Simulation summary

Q: What does r2SCAN+U, scaled to measurement give for wollastonite-type CaGeO₃?
A: The photoluminescence (PL) emission energy of divalent manganese from r2SCAN with a Hubbard U correction is 1.98 eV.

Task: estimate the r2SCAN+U, scaled to measurement result for PbMgI4 [P2/m].
Answer: photoluminescence (PL) emission energy of divalent manganese from r2SCAN with a Hubbard U correction 1.83 eV

Q: What does r2SCAN+U, scaled to measurement give for Ca₂AlTiSi₂O₉F [P1]?
A: The photoluminescence (PL) emission energy of divalent manganese from r2SCAN with a Hubbard U correction is 2.03 eV.

Q: What does r2SCAN+U, scaled to measurement give for CaMgZnN₂ [P3m1] (remark: relaxed in a mixed state, so perhaps too high)?
A: The photoluminescence (PL) emission energy of divalent manganese from r2SCAN with a Hubbard U correction is 2.04 eV.

Task: estimate the r2SCAN+U, scaled to measurement result for orthorhombic CsCaI₃ (ion: Mn2+).
Answer: photoluminescence (PL) emission energy of divalent manganese from r2SCAN with a Hubbard U correction 2.159 eV

Q: What does r2SCAN+U, scaled to measurement give for Mg3BN3 [P63/mmc]?
A: The photoluminescence (PL) emission energy of divalent manganese from r2SCAN with a Hubbard U correction is 2.26 eV.

Q: What does r2SCAN+U, scaled to measurement give for olivine LiMgPO₄?
A: The photoluminescence (PL) emission energy of divalent manganese from r2SCAN with a Hubbard U correction is 1.91 eV.

Q: What does r2SCAN+U, scaled to measurement give for Mg₂Ge₃O₈ [C2/m]?
A: The photoluminescence (PL) emission energy of divalent manganese from r2SCAN with a Hubbard U correction is 1.78 eV.